Calculated properties

the aqueous cleavage of the Si-N bond of Si(OH)3-NHSi(NH2)3 (a cluster model of silicon nitride) by F⁻, 3 further explicit waters, etchant at 1 mol/L, associative path by LC-ωPBE-D3(BJ)/SMD//B3LYP-D4 (remark: this method missed its lab check; the change with temperature is unreliable; ωB97M-V's Si-N barriers are far below those from measured etch rates) → log10 of the Eyring rate per bond in s⁻¹ (80 °C, 1 mol/L of etchant) 0.1
H<sub>3</sub>PO<sub>4</sub>-assisted Si(NH<sub>2</sub>)<sub>3</sub>-N(SiH<sub>3</sub>)<sub>2</sub> + H2O reaction (aqueous Si–N cleavage, silicon nitride cluster model), 3 additional explicit water molecules, 1 M etchant, associative mechanism by r2SCAN-D4/SMD//B3LYP-D4 (remark: this method missed its lab check; the change with temperature is unreliable; probably overstates the barrier, as another protonated group would leave first; another of the molecules may react from a side branch more easily; ωB97M-V's Si-N barriers are far below those from measured etch rates) → log10 of the Eyring rate per bond in s⁻¹ (80 °C, 1 mol/L of etchant) 3.9, log10 of the Eyring rate per bond in s⁻¹ (160 °C, 1 mol/L of etchant) 5.5
aqueous Ga-As scission with OH⁻ as the etching species (Ga(OH)<sub>2</sub>(H<sub>2</sub>O)-AsH<sub>2</sub> cluster for GaAs), no further explicit waters, etchant at 1 mol/L, hydrolysis by ωB97M-V/SMD//B3LYP-D4 (remark: this method missed its lab check; the change with temperature is unreliable; the metal has fewer neighbors than in many solids, so may react far more easily than its film; the metal may hold too few waters; with so few waters the barrier may be far off; ωB97M-V's barriers on metals are below measured ones) → log10 of the Eyring rate per bond in s⁻¹ (80 °C, 1 mol/L of etchant) -1.4
water attack on cluster-modeled GaAs (Ga(OH)<sub>2</sub>(H<sub>2</sub>O)-AsH<sub>2</sub>) with Ga-As bond rupture in aqueous solution, +3 explicit H2O, pure H2O, hydrolysis by PBE0-D3(BJ)/SMD//B3LYP-D4 (remark: this method missed its lab check; the change with temperature is unreliable; the metal has fewer neighbors than in many solids, so may react far more easily than its film; the metal may hold too few waters; ωB97M-V's barriers on metals are below measured ones) → log10 of the Eyring rate per bond in s⁻¹ (80 °C, in pure water) 2.8, log10 of the Eyring rate per bond in s⁻¹ (160 °C, in pure water) 2.9
Si(CH<sub>3</sub>)(OH)<sub>2</sub>–OSiH<sub>3</sub> + OH⁻(aq) (Si–O cleavage, low-k SiCOH cluster model), microsolvated with 1 extra H2O, 1 mol·L⁻¹ etchant, associative (via adduct) by r2SCAN-D4/SMD//B3LYP-D4 (remark: this method missed its lab check; the change with temperature is unreliable; with so few waters the barrier may be far off) → log10 of the Eyring rate per bond in s⁻¹ (80 °C, 1 mol/L of etchant) 4.6
the aqueous cleavage of the Si-N bond of Si(NH2)2(OH)-NHSiH3 (a cluster model of silicon nitride) by HF, no further explicit waters, etchant at 1 mol/L, associative path by LC-ωPBE-D3(BJ)/SMD//B3LYP-D4 (remark: this method missed its lab check; the change with temperature is unreliable; probably overstates the barrier, as another protonated group would leave first; ωB97M-V's Si-N barriers are far below those from measured etch rates) → log10 of the Eyring rate per bond in s⁻¹ (80 °C, 1 mol/L of etchant) -4.0
aqueous cleavage of the Si-O bond of Si(OSiH3)2(O⁻)-OSiH3 (a cluster model of SiO2 in an alkali) by H3PO4, 3 additional explicit water molecules, 1 M etchant, associative mechanism by ωB97M-V/C-PCM//B3LYP-D4 (remark: this method missed its lab check; the change with temperature is unreliable) → log10 of the Eyring rate per bond in s⁻¹ (80 °C, 1 mol/L of etchant) 5.3, log10 of the Eyring rate per bond in s⁻¹ (160 °C, 1 mol/L of etchant) 6.5
aqueous-phase Si–N bond scission by H<sub>3</sub>PO<sub>4</sub> + H<sub>3</sub>O⁺ in the SiCN model cluster Si(CH<sub>3</sub>)(NH<sub>2</sub>)<sub>2</sub>-NHSiH<sub>3</sub>, 3 extra explicit H2O, [preassociated etchant] = 1 M, associative mechanism by r2SCAN-D4/SMD//B3LYP-D4 (remark: this method missed its lab check; the change with temperature is unreliable; probably overstates the barrier, as another protonated group would leave first; ωB97M-V's Si-N barriers are far below those from measured etch rates) → log10 of the Eyring rate per bond in s⁻¹ (80 °C, 1 mol/L of preassociated etchant) 6.5, log10 of the Eyring rate per bond in s⁻¹ (160 °C, 1 mol/L of preassociated etchant) 7.7
the aqueous oxidation of the Ge-H bond of GeH3-H by H2O2 with HCl, 3 further explicit waters, etchant at 1 mol/L, its parts already together, one-step oxidation by DLPNO-CCSD(T)/CBS//B3LYP-D4 plus ωB97M-V/SMD solvation (remark: this method missed its lab check; the change with temperature is unreliable; B3LYP-D4 and ωB97M-V disagree, so the saddle may be misplaced; ωB97M-V's barriers for Ge and SiGe are far above those from measured etch rates) → log10 of the Eyring rate per bond in s⁻¹ (80 °C, 1 mol/L of preassociated etchant) -6.0
aqueous-phase ring-opening Si–O cleavage by H<sub>3</sub>PO<sub>4</sub> at the SiF<sub>2</sub>-O linkage of SiF<sub>2</sub>O(SiH<sub>2</sub>O) (a cluster model of strained SiO<sub>2</sub>), 3 additional explicit water molecules, 1 M etchant, associative mechanism by PBE0-D3(BJ)/SMD//B3LYP-D4 (remark: this method missed its lab check; the change with temperature is unreliable) → log10 of the Eyring rate per bond in s⁻¹ (80 °C, 1 mol/L of etchant) 5.2, log10 of the Eyring rate per bond in s⁻¹ (160 °C, 1 mol/L of etchant) 5.9
aqueous reaction Si(NHSiH<sub>3</sub>)F<sub>2</sub>-NHSiH<sub>3</sub> + H<sub>2</sub>PO<sub>4</sub>⁻ (Si–N scission, SiN_x cluster model), 3 additional explicit water molecules, 1 M etchant, associative mechanism by r2SCAN-D4/SMD//B3LYP-D4 (remark: this method missed its lab check; the change with temperature is unreliable; ωB97M-V's Si-N barriers are far below those from measured etch rates) → log10 of the Eyring rate per bond in s⁻¹ (80 °C, 1 mol/L of etchant) 6.0, log10 of the Eyring rate per bond in s⁻¹ (160 °C, 1 mol/L of etchant) 5.4
aqueous cleavage of the Si-O bond of Si(OH)2-O in the ring Si(OH)2O(SiH2O)2 (a cluster model of strained SiO2) by two HF, 3 extra explicit H2O, [preassociated etchant] = 1 M, associative mechanism by PBE0-D3(BJ)/SMD//B3LYP-D4 (remark: this method missed its lab check; the change with temperature is unreliable) → log10 of the Eyring rate per bond in s⁻¹ (80 °C, 1 mol/L of preassociated etchant) 3.1
aqueous-phase scission of the aluminum–oxygen bond in AlCl₂(H₂O)-OAl(OH)₂(H₂O) (a molecular model for Al₂O₃) by H₂O₂ (whose oxygen–oxygen bond stays intact), 3 additional explicit water molecules, 1 M etchant, pathway in which the metal first binds the incoming group by r2SCAN-D4/SMD//B3LYP-D4 (remark: this method missed its lab check; the change with temperature is unreliable; the metal has fewer neighbors than in many solids, so may react far more easily than its film; the metal may hold too few waters; ωB97M-V's barriers on metals are below measured ones; forms with a further bridge, which can be much lower, were left out) → log10 of the Eyring rate per bond in s⁻¹ (80 °C, 1 mol/L of etchant) 5.3
the aqueous cleavage of the Sc-O bond of Sc(OH)2(H2O)-OSc(OH)2(H2O) (a cluster model of Sc2O3) by HF with H3O⁺, 3 further explicit waters, etchant at 1 mol/L, its parts already together, a path on which the metal first binds the new group by r2SCAN-D4/SMD//B3LYP-D4 (remark: this method missed its lab check; the metal has fewer neighbors than in many solids, so may react far more easily than its film; the metal may hold too few waters; ωB97M-V's barriers on metals are below measured ones; forms with a further bridge, which can be much lower, were left out) → log10 of the Eyring rate per bond in s⁻¹ (25 °C, 1 mol/L of preassociated etchant) 4.5
the aqueous cleavage of the Si-O bond of SiF3-OSi(OH)3 (a cluster model of SiO2) by HF2⁻, 1 further explicit water, etchant at 1 mol/L, associative path by r2SCAN-D4/SMD//B3LYP-D4 (remark: this method missed its lab check; the change with temperature is unreliable; with so few waters the barrier may be far off) → log10 of the Eyring rate per bond in s⁻¹ (80 °C, 1 mol/L of etchant) 7.6
aqueous etch step in which H2O cleaves the Si-Si bond of SiF<sub>3</sub>-Si(GeH<sub>3</sub>)<sub>3</sub> (cluster model of SiGe), +3 explicit H2O, pure H2O, associative by LC-ωPBE-D3(BJ)/SMD//B3LYP-D4 (remark: this method missed its lab check; the change with temperature is unreliable) → log10 of the Eyring rate per bond in s⁻¹ (80 °C, in pure water) -2.8, log10 of the Eyring rate per bond in s⁻¹ (160 °C, in pure water) -1.6
aqueous reaction SiF<sub>3</sub>-NHSiH<sub>3</sub> + F⁻ (Si–N cleavage, SiN_x cluster model), 4 additional explicit water molecules, 1 M etchant, associative mechanism by DLPNO-CCSD(T)/CBS//B3LYP-D4 plus ωB97M-V/SMD solvation (remark: this method missed its lab check; the change with temperature is unreliable; ωB97M-V's Si-N barriers are far below those from measured etch rates) → log10 of the Eyring rate per bond in s⁻¹ (80 °C, 1 mol/L of etchant) 4.8
the aqueous oxidation of the Si-Si bond of SiH(SiH3)(OH)-SiH3 (a cluster model of silicon) by H2O2 with HF, 3 further explicit waters, etchant at 1 mol/L, its parts already together, one-step oxidation by ωB97M-V/C-PCM//B3LYP-D4 (remark: this method missed its lab check; the change with temperature is unreliable) → log10 of the Eyring rate per bond in s⁻¹ (80 °C, 1 mol/L of preassociated etchant) -3.7
the aqueous cleavage of the B-O bond of BF2-OSi(OH)3 (a cluster model of borosilicate glass) by HO2⁻ (keeping its O-O bond), 3 further explicit waters, etchant at 1 mol/L, associative path by LC-ωPBE-D3(BJ)/SMD//B3LYP-D4 (remark: this method missed its lab check; the change with temperature is unreliable; rough, as its top isn't a saddle) → log10 of the Eyring rate per bond in s⁻¹ (80 °C, 1 mol/L of etchant) -4.2
HF-mediated splitting of the Ti–O bond in the Ti(OSiH<sub>3</sub>)<sub>2</sub>(OH)-OSiH<sub>3</sub> cluster model of titanium silicate in aqueous media, extra explicit waters: 3, etchant: 1 M, path: new group binds to the metal first by LC-ωPBE-D3(BJ)/SMD//B3LYP-D4 (remark: this method missed its lab check; the change with temperature is unreliable; the metal has fewer neighbors than in many solids, so may react far more easily than its film; the metal may hold too few waters; ωB97M-V's barriers on metals are below measured ones; forms with a further bridge, which can be much lower, were left out) → log10 of the Eyring rate per bond in s⁻¹ (80 °C, 1 mol/L of etchant) 5.3
aqueous Si-Ge scission with OH⁻ as the etching species (SiH<sub>2</sub>(GeH<sub>3</sub>)-GeH<sub>3</sub> cluster for SiGe), 6 additional explicit water molecules, 1 M etchant, associative mechanism by ωB97M-V/C-PCM//B3LYP-D4 (remark: this method missed its lab check; the change with temperature is unreliable; ωB97M-V's barriers for Ge and SiGe are far above those from measured etch rates) → log10 of the Eyring rate per bond in s⁻¹ (80 °C, 1 mol/L of etchant) 4.2
aqueous Ge-Si scission with NH<sub>2</sub>O⁻ as the etching species (Ge(SiH<sub>3</sub>)<sub>3</sub>-SiH<sub>3</sub> cluster for SiGe), 3 additional explicit water molecules, 1 M etchant, direct pathway without adduct formation by r2SCAN-D4/SMD//B3LYP-D4 (remark: this method missed its lab check; the change with temperature is unreliable; rough, as its top isn't a saddle; ωB97M-V's barriers for Ge and SiGe are far above those from measured etch rates) → log10 of the Eyring rate per bond in s⁻¹ (80 °C, 1 mol/L of etchant) -10.7
aqueous cleavage of the Si-O bond of SiF-O at a bridgehead of the cage Si(OSiH2O)3SiH (a cluster model of SiO2) by HF with H3O⁺, 3 extra explicit H2O, [preassociated etchant] = 1 M, associative mechanism by PBE0-D3(BJ)/SMD//B3LYP-D4 (remark: this method missed its lab check; the change with temperature is unreliable) → log10 of the Eyring rate per bond in s⁻¹ (80 °C, 1 mol/L of preassociated etchant) 0.4
H<sub>2</sub>SO<sub>5</sub>-mediated oxidation of the silicon model compound SiH<sub>2</sub>(SiH<sub>3</sub>)–H at the Si–H bond in aqueous solution, 3 additional explicit water molecules, 1 M preassociated etchant, single-step oxidation by PBE0-D3(BJ)/SMD//B3LYP-D4 (remark: this method missed its lab check; the change with temperature is unreliable; B3LYP-D4 and ωB97M-V disagree, so the saddle may be misplaced) → log10 of the Eyring rate per bond in s⁻¹ (80 °C, 1 mol/L of preassociated etchant) -4.8, log10 of the Eyring rate per bond in s⁻¹ (130 °C, 1 mol/L of preassociated etchant) -3.5